AlAs, N interstitial (N_i); DFT-HSE06 (remark: a lower state may be missing; this method missed its lab check on levels); emission width at 300 K (hole capture at charge -1): 0.43 eV
alpha-Al2O3, Pt at the Al position (Pt_Al); DD-RSH-CAM; emission width at 300 K (hole capture at charge 0): 0.90 eV
3C-SiC in F-43m, Fe on C's site; DFT-HSE06 (remark: this method missed its lab check on levels); emission width at 300 K (hole capture at charge +1): 0.46 eV
ζ-Nb2O5, B interstitial (B_i); DD-RSH-CAM (remark: a lower state may be missing; this method missed its lab check on levels); emission width at 300 K (hole capture at charge +2): 0.72 eV
triclinic ZrHfO4 in P-1, W interstitial (W_i), ordered phase of the alloy; DD-RSH-CAM (remark: a lower state may be missing; this method missed its lab check on levels); emission width at 300 K (electron capture at charge +4): 0.65 eV
AlN, P at the N position (P_N); DD-RSH-CAM; emission width at 300 K (electron capture at charge +1): 0.60 eV
InP, Si at the P position (Si_P); DD-RSH-CAM (remark: a charge may not be stable; this method missed its lab check on levels); emission width at 300 K (electron capture at charge 0): 0.23 eV
zinc-blende GeSi in F-43m, Y on Si's site; DFT-HSE06 (remark: not converged with the cell's size; a charge may not be stable; not checked against measurements); emission width at 300 K (electron capture at charge 0): 0.30 eV
rutile SnO2, Li at the Sn position (Li_Sn); DFT-HSE06; emission width at 300 K (hole capture at charge -2): 0.53 eV
cubic Y2O3 in Ia-3, Ag on Y's site, on the 8a site with 6 O neighbours at a mean 2.28 Å; DD-RSH-CAM; emission width at 300 K (electron capture at charge -1): 0.77 eV
Ta3N5 in Cmcm, Mo on Ta's site, on the 8f site with 6 N neighbours at a mean 2.09 Å; DD-RSH-CAM; emission width at 300 K (hole capture at charge 0): 0.53 eV
Al2MgO4 spinel, Cr at the Al position (Cr_Al); DFT-HSE06 (remark: this method missed its lab check on levels); emission width at 300 K (electron capture at charge +1): 0.76 eV